## N2 Nb1 Ni1 in #166
DFT-PBEsol results
ρ<sub>calc</sub>: 6.25 g/cm3
density of states at the Fermi level: 0.91 per eV per atom

## Cu3 Ni1 O5 in #2
r2SCAN+U results
E<sub>form</sub>: -0.8 eV/atom

## Al3 Ga1 O6 in #2
DFT-r2SCAN results
E<sub>form</sub>: -3.0 eV/atom

## Cs3FeI4F in Cm
r2SCAN+U results
E<sub>form</sub>: -1.7 eV/atom

## Ni1 O4 Si1 in #12
r2SCAN+U results
atomic volume: 12 Å³ per atom

## Ge1 Ir1 Li2 O6 in #34
DFT-r2SCAN results
E<sub>form</sub>: -1.5 eV/atom

## Bi2 Fe1 W1 in #164
PET-OMat, harmonic, on a structure that the potential relaxed and DFT didn't results
lowest zone-center optical phonon frequency (MLIP, imaginary shown as negative): -6 cm^-1
ML-potential frequency of the top Gamma-point phonon excluding the LO shift: 293 cm^-1
lowest cell-doubling zone-boundary phonon frequency (MLIP, imaginary modes shown as negative): -5 cm^-1
imaginary soft-mode frequency from an ML potential (most negative value, 0 if none): -6 cm^-1
MLIP maximum phonon frequency: 293 cm^-1

## 1T-molybdenum disulfide
r2SCAN+rVV10 results
shear elastic modulus: 38 GPa
elastic modulus (E): 92 GPa
experimental value: MoS2 (phase not stated): Young's modulus 270 GPa (2D material)

## Cl3 Cr1 H4 N1 in #62
r2SCAN+rVV10 results
largest atomic magnetic moment: 3.52 Bohr magnetons
saturation magnetization: 0.39 T
energetic preference for ferromagnetism over the lowest-lying alternative ordering: 69 meV per magnetic atom

## Mg2ScN2H in R3m
AFQMC on cohesion (with the RPA's size correction) results
atomisation energy per atom calculated with AFQMC: 4.32 eV/atom
relative correlation contribution to the cohesive energy: 38 %

## O7 Si1 Ta2 in #4
r2SCAN+rVV10 results
ρ<sub>calc</sub>: 6.79 g/cm3
decomposition energy (negative if stable): 74 meV atom⁻¹
cohesive energy: 7.18 eV/atom

## (100) C1 V3 Zr3 surface in #227
DFT-PBEsol results
surface energy γ: 2.4 J/m^2

## zinc thioaluminate (ZnAl<sub>2</sub>S<sub>4</sub>) in #1
DFT-r2SCAN results
incompressibility: 20 GPa

## IrSbTe4 in P1
r2SCAN+rVV10 results
ρ<sub>calc</sub>: 7.60 g/cm3
decomposition energy (negative if stable): 148 meV atom⁻¹
cohesive energy: 3.50 eV/atom

## (20-3) In4 Mg3 Te9 surface in #5
r2SCAN+rVV10 results
surface energy γ: 0.5 J/m^2

## Y2Ni2O5 in P-1
r2SCAN+U results
E<sub>form</sub>: -2.7 eV/atom

## Ga1 O6 Sc2 Ti1 in #33
r2SCAN+U results
ρ<sub>calc</sub>: 4.34 g/cm3
decomposition energy (negative if stable): 31 meV atom⁻¹

## Cu1 Lu1 O3 in #36
r2SCAN+U results
E<sub>form</sub>: -2.3 eV/atom

## Mn3 N4 W1 in #215
DFT-r2SCAN results
largest atomic magnetic moment: 3.73 Bohr magnetons
saturation magnetization: 0.00 T
energetic preference for ferromagnetism over the lowest-lying alternative ordering: -380 meV per magnetic atom

## B2 O6 Sc1 Y1 in #148
DFT-r2SCAN results
incompressibility: 161 GPa

## Ge5 Pt3 in #31
DFT-r2SCAN results
ρ<sub>calc</sub>: 10.88 g/cm3
decomposition energy (negative if stable): 25 meV atom⁻¹
cohesive energy: 4.91 eV/atom
density of states at the Fermi level: 0.23 per eV per atom

## Bi3InIr4O14 in R-3m, (10-17) surface
DFT-r2SCAN results
surface energy γ: 1.4 J/m^2

## B2 S1 in #164
DFT-r2SCAN results
shear elastic modulus: 114 GPa
elastic modulus (E): 277 GPa

## (211) Fr3 I1 O1 surface in #221
DFT-r2SCAN results
surface energy γ: 0.1 J/m^2